First-principles data

[SCAN] tetragonal AuGaSeTe (P4mm): computed band-gap energy = 0.00 eV